Formula & Symmetry & Case & Method & Remark & Result \\
\hline
amorphous Ga2O3 & - & reaction Ga-O + HF → Ga-F + H-O of one molecule with one Ga-O bond, at one 1.9 Å bond picked as typical, with the attacked Ga bonded to 4 O, and the leaving O to 3 Ga at angles of 101° and 137° to the bond & r2SCAN on r2SCAN+rVV10 geometries & the same calculation in r2SCAN+rVV10 missed its lab check on reaction energies; a learned potential made the glass; other bonds change too; the search is unsure in glasses with a metal; the molecule falls apart with no barrier; includes a lasting rearrangement of the glass & ΔE_rxn (vs. free molecule + empty glass, negative = favourable) -0.10 eV \\
a-InZnO (In:Zn = 5:1) & - & O atom (bonded to 3 In and 1 Zn; 3.43 Å from the defect) at an O vacancy holding two H (charge 0; as two H on metals; the missing O was bonded to 3 In; nearest metals In at 1.8 Å, In at 2.2 Å, In at 2.3 Å, In at 3.1 Å and In at 3.3 Å) & r²SCAN & such values missed their lab check; a learned potential made the glass; includes a lasting rearrangement of the glass & oxygen-17 quadrupolar coupling C_Q -1.28 MHz; asymmetry parameter η of the electric field gradient tensor 0.75 \\
c-boron arsenide & - & vacancy-silicon pair (V_B–Si_B), in the q = -2 charge state & r²SCAN & such values missed their lab check; one k-point can split like atoms by about 0.3 eV & As 3d XPS binding energy shift from the pristine host (initial-state approximation, one atom 1.3 Å away from the defect center) -1.71 eV; mean initial-state As 3d binding energy shift of 2 atoms at 2.6 Å from the defect centre, relative to the pristine crystal -2.13 eV; mean initial-state As 3d binding energy shift of 2 atoms at 2.8 Å from the defect centre, relative to the pristine crystal -0.48 eV; As 3d XPS binding energy shift from the pristine host (initial-state approximation, one atom 3.5 Å away from the defect center) -2.05 eV; As 3d XPS binding energy shift from the pristine host (initial-state approximation, one atom 3.8 Å away from the defect center) -0.39 eV \\
wurtzite aluminum nitride & P6_3mc & tantalum on the aluminum site (Ta_Al), charge 0, spin 1, about C3v symmetry, nucleus: Ta with 5 N at 2.04 to 2.65 Å, part of the defect and with the most spin & r2SCAN on HSE06 geometries & - & N↑ − N↓ in the atom's Voronoi cell 1.275 electrons \\
single Pt adatom on monolayer h-BN under 3% of biaxial tension & - & - & rev-vdW-DF2 & the same calculation in r2SCAN+rVV10 missed its lab check on barriers & Ea for hopping along the fast-diffusion direction 0.765 eV \\
B on Si's site near the interface of SiO2 on Si0.75Ge0.25(001) strained to Si & - & 1.1 Å into the amorphous SiO2 from interface 1, at a site bonded to 4 O, Fermi level at the VBM of Si0.75Ge0.25, against α-rhombohedral B and Si & HISS & one site in one model; not checked against measurements & formation energy, charge state -1 2.95 eV \\
amorphous In-Ga-Zn oxide (In:Ga:Zn = 1:4:1) & - & Zn atom (bonded to 5 O at 1.95 to 2.42 Å), defect-free, quenched sample 6 & HSE06 on r2SCAN geometries & such values missed their lab check; a learned potential made the glass & QCC C_Q for Zn-67 20.7 MHz \\
hexagonal La2O3 & P-3m1 & Cu on La's site, net spin 1 μB at charge -1 and 0 μB at charge -2 & HISS + one-dimensional multiphonon theory with HSE06 coupling & it has rearranged away from the named sites; one vibration describes it poorly; such values missed their lab check badly, and real capture can be far faster & electron capture cross-section σn at 300 K via direct multiphonon emission, defect charge q = -1 before capture 2.1e-18 cm² \\
zinc blende Ge0.5Si0.5 & F-43m & rhodium on the silicon site (Rh_Si), ordered cell, neutral defect with 1 unpaired spin, defect density 1e20 cm⁻³ & PBEsol (partly with r2SCAN force constants) + T-matrix and Boltzmann transport & the same calculation in r2SCAN missed its lab check; leaves out scattering by the defect's spin or reorientation; rough, as its electronic state depends on the k-points; the real, disordered material conducts heat much less well & LTC at 300 K with the defect modelled solely by its mass difference ΔM 60.4 W/(m K); LTC at 300 K with the defect modelled solely by changes in interatomic force constants 30.5 W/(m K) \\
cubic cadmium telluride & - & vacancy-silver pair (V_Te–Ag_Cd), charge +1, atom: Ag with 3 Te at 2.71 Å, part of the defect & r²SCAN & - & ground-state Bader charge of Ag 0.12 e \\
amorphous Ta2O5 with a surface OH density of 4.7 nm⁻² & - & Ta atom (in C8H20N2OTa; bonded to 2 N and O, and to O of the surface) of the adsorbed product of the step O-Ta(NtBu)(NEt2)2* + H2O → O-Ta(NtBu)(NEt2)(OH)* + HNEt2 (earlier: Ta(NtBu)(NEt2)3 binds at O-H and loses NEt2 as HNEt2), adsorbed at an areal density of 0.79/nm² & PBEsol ΔSCF on r2SCAN+rVV10 geometries & its lab check passed, but had no case like this; one small patch, and a learned potential made the glass; the surface is metastable, as it has a lower form; the product may have lower forms; less sure for a transition metal in a compound & Ta 4f7/2 binding energy shift relative to the substrate peak -1.39 eV \\
reaction Cu(P(CH3)3)(Cp)* → Cu(Cp)* + P(CH3)3* on Al-terminated θ-CuAl2(001) precovered with 21.9 Cu per nm² & - & 1.83 nm² surface supercell & harmonic transition-state theory on r2SCAN+rVV10//rev-vdW-DF2 & the same calculation in rev-vdW-DF2 missed its lab check on clean surfaces' barriers; the layer has a lower arrangement that the search missed; the layer is metastable; may be too fast, as any rise to the separated fragments isn't counted & log10 of the reactive sticking probability at 300 °C 0.0 \\
Zn at the coincidence boundary between Cu (111) and hexagonal wurtzite AlN (0001) terminated by Al & - & A = 0.72 nm² per solute, coincidence lattice of 13:9 surface meshes, azimuthal rotation 13.9°, AlN strained by -2.2% and -2.2% & r²SCAN & not checked against measurements; an idealized interface, with no sites tried inside the AlN & segregation energy at the most stable site, relative to a substitutional site in bulk Cu (negative = favorable segregation) -0.01 eV \\
Ta4N3 & I4/mmm & Os migration by the interstitial mechanism, vacancy-ordered rock-salt structure & optB86b-vdW on r2SCAN geometries & not checked against measurements & migration barrier within the (001) plane 3.04 eV; upper limit on the migration energy for diffusion in all three dimensions 3.80 eV; transition-state solution energy of Os, highest saddle, vs. elemental bulk Os 9.82 eV \\
uncharged 180° domain wall in a CuInP2S6-type monolayer of CuInP2Se6 & - & at +2% biaxial strain, started between two rows of mobile ions, two walls per 4 cells & r2SCAN+rVV10 & not checked against measurements; the wall may be at a saddle, and functionals differ widely & σDW (negative if stripe domains are more stable) -7.56 meV/Å; domain-wall width from the steepest row-to-row gradient 5.7 Å; maximum polar displacement between domain walls normalized to the single-domain value 1.02 \\
splitting of AlH3(N(CH3)3)* into AlH3* and N(CH3)3* on the Rh(111) surface precovered with 11.9 Al per nm² & - & 1.01 nm² surface supercell & optB88-vdW//rev-vdW-DF2 & the same calculation in rev-vdW-DF2 missed its lab check on clean surfaces' barriers; the barrier may be too high, as the path starts above the reactants' lowest state; the saddle has no imaginary mode on a rigid slab; the surface itself rearranges; the layer rearranges into a higher form than its reference, and a lower one may exist; the search may have missed a lower arrangement of the layer; the clean surface was searched harder than the layer; the saddle is mainly another motion than the bond's breaking; further bonds break past the saddle & change in apparent activation energy relative to the clean surface, both measured from the gas phase 1.25 eV \\
ordered AlSb0.125As0.875 & F-43m & selenium on the arsenic site (Se_As), ordered alloy, 24g site, 4 Al neighbours at a mean 2.47 Å & DD-RSH-CAM + a hydrogenic model with r2SCAN's band mass & this method missed its lab check & donor level (+1/0) above Ev 1.75 eV; donor ionization energy (+1/0) 0.03 eV \\
gas-phase dissociation MoCl(NCMe)2⁺ (rearranged) → Mo(NCMe)2⁺ (rearranged) + Cl & - & NCMe: acetonitrile & ωB97M-V//ωB97X-D3(BJ) & not checked against measurements & dissociation energy at 0 K 3.32 eV \\
substitutional Sb on the Se site in freestanding 1T-ZrSe2 monolayer & - & - & r2SCAN+rVV10 & a lower bound, as the guest's own compounds aren't counted; not checked against measurements & formation energy of the neutral defect (Zr-rich, Sb from solid Sb) 0.66 eV; formation energy of the neutral defect (Se-rich, Sb from solid Sb) 2.91 eV \\
amorphous In-Zn oxide (In:Zn = 2:1) & - & In atom (bonded to 5 O; 3.91 Å from the defect) at interstitial H (charge -1; as H on metal; nearest metals Zn at 1.7 Å, In at 2.1 Å, In at 3.0 Å, Zn at 3.3 Å and In at 3.9 Å) & r²SCAN & such values missed their lab check, which had only other elements; a learned potential made the glass; usually not the lowest form at this charge & ¹¹⁵In C_Q -172 MHz; asymmetry parameter η of the electric field gradient tensor 0.29 \\
a-GaZnO (Ga:Zn = 2:1) & - & H atom (neighbours Zn at 1.75 Å (which has 4 O); nearest O at 2.53 and 2.64 Å; H at 0.922 Å) at an O vacancy holding two H (charge +1; as H2; the missing O was bonded to 2 Ga and 2 Zn; nearest metals Ga at 2.2 Å, Ga at 2.3 Å, Zn at 2.3 Å, Zn at 2.4 Å and Zn at 3.4 Å) & LAK on r2SCAN geometries & a learned potential made the glass; this form is never the stable one in HSE06 & local s spin magnetization inside the PAW sphere 0.045 electrons \\
amorphous mixed oxide of indium, gallium and zinc in the atomic proportions 1:1:2 & - & O atom (bonded to 1 In and 2 Ga; 2.29 Å from the defect) at an O vacancy holding one H (charge -1; as H on metal; the missing O was bonded to 1 In, 1 Ga and 2 Zn; nearest metals In at 1.6 Å, Ga at 1.6 Å, Zn at 2.5 Å, Ga at 2.9 Å and Zn at 2.9 Å) & r²SCAN & such values missed their lab check; a learned potential made the glass; metals trap two of the electrons, and in HSE06 such forms are almost never as stable as charge +1 & oxygen-17 quadrupolar coupling C_Q 5.40 MHz; asymmetry parameter η of the electric field gradient tensor 0.40 \\
RuSi & Pm-3m & free-standing 1.86 nm thick (110) film, 9 atomic layers, 300 K, current along [001] & RPBE on rescaled r2SCAN geometries & not checked against measurements & ballistic-limit G/W 16.2 G₀/nm; ballistic conductance normalised to cross-sectional area 0.669 ×10¹⁵ S/m²; ballistic G/A as a fraction of the bulk value 1.51; conductivity normalised by its bulk value at the same constant τ 1.06 \\
substitutionally Cl-doped Zn2SnO4 (P4122) (3.12% of O sites, 1.5×10²¹ cm⁻³) & - & neutral dopants in a periodic cell, adjacent to 3 Zn and 1 Sn, pure-host r2SCAN lattice, point group 1 at the site, spin-orbit coupling excluded & TASK on r2SCAN geometries & not checked against measurements & penetration of the Fermi level into the conduction band 1.270 eV \\
unsupported (111) nanosheet comprising 6 cationic layers of orthorhombic Pca21-HfO2 & - & polar axis c, with 1 × (OH⁻ added on the positive face and H⁺ added on the negative face), doped with 2 N for O and 1 O vacancy per 45 Å² cell, dopants in the middle layers & PBEsol on r2SCAN+rVV10 geometries & not checked against measurements; the doped film is only metastable & nitrogen doping energy ΔE for film + NH3 → doped film + H2O 2.936 eV per N \\
indium arsenide (InAs) & F-43m & uniaxial tension along [100] superimposed on a constant hydrostatic pressure of 4 GPa, other stress components relaxed, stress and strain relative to the hydrostatic state & r²SCAN & - & relative change in volume ΔV/V0 under 1% tensile strain 0.2 %; relative change in volume ΔV/V0 under 2.5% tensile strain 0.6 %; relative change in volume ΔV/V0 under 5% tensile strain 1.1 %; relative change in volume ΔV/V0 under 7.5% tensile strain 1.8 %; relative change in volume ΔV/V0 under 10% tensile strain 2.4 %; relative change in volume ΔV/V0 under 12.5% tensile strain 3.2 % \\
H3PO4-induced Ge–N bond rupture in the oxidized germanium nitride surface model GeF3-NH2 under aqueous conditions & - & 3 additional explicit water molecules, 1 M etchant, associative mechanism & r2SCAN-D4/SMD//B3LYP-D4 & this method missed its lab check & free energy of activation ΔG_act (25 °C, max. rise from reactants or any prior minimum) 90.2 kJ mol⁻¹; log10 of the reaction rate per bond in 1/s from the Eyring equation at 25 °C with 1 M etchant -3.0 \\
titanium monosilicide (TiSi) & Pnma & sulfur trapped by the silicon vacancy, S adjacent to 7 Ti and 2 Si & r²SCAN & not checked against measurements & Eb of interstitial S to the vacancy (no ZPE, Eb > 0 for attraction) 5.55 eV; vacancy trapping energy of interstitial sulfur with zero-point correction (positive when trapping is favorable) 5.57 eV \\
a single Na adatom on monolayer MoSe2 & - & - & transition-state theory on r2SCAN+rVV10 & this method missed its lab check on barriers; may depend on the cell and k-mesh & hopping rate per path in the easiest direction at 25 °C 3.9e+10 s⁻¹; hopping rate per path in the easiest direction at 100 °C 9e+10 s⁻¹ \\
clean Ni(111) & - & ordered monolayer of the phosphonic acid C6H7O3P (R-PO(OH)2 → RPO3* + H2, R = phenyl), coverage 4.81 molecules nm⁻², 2 per surface cell & rev-vdW-DF2 & this kind of calculation missed its lab check & monolayer height, measured from the uncoated surface's highest atom to the molecules' highest atom with H omitted 6.8 Å \\
alpha-alumina & - & zinc-zinc pair (Zn_Al–Zn_Al), charge +1, spin 3/2, about C1 symmetry, nucleus: Zn with 6 O at 1.92 to 2.08 Å, part of the defect, 1.99 Å from the atom with the most spin & HSE06 & the ground state is unsure; the isotropic part lacks core polarization & smallest-magnitude principal value of the ⁶⁷Zn hyperfine tensor -29.4 MHz; ⁶⁷Zn principal hyperfine coupling constant (intermediate in magnitude) -30.6 MHz; zinc-67 hyperfine interaction along the principal axis of strongest coupling -42.8 MHz \\
amorphous mixed oxide of indium, gallium and zinc in the atomic proportions 2:3:1 & - & O atom (bonded to 4 In; 3.74 Å from the defect) at interstitial H (charge -1; as H on metal; nearest metals In at 1.8 Å, Zn at 1.9 Å, Ga at 2.3 Å, In at 2.6 Å and In at 3.5 Å) & r²SCAN & such values missed their lab check; a learned potential made the glass; usually not the lowest form at this charge; includes a lasting rearrangement of the glass; the sign means little, as η is near 1 & oxygen-17 quadrupolar coupling C_Q -3.51 MHz; asymmetry parameter η of the electric field gradient tensor 0.94 \\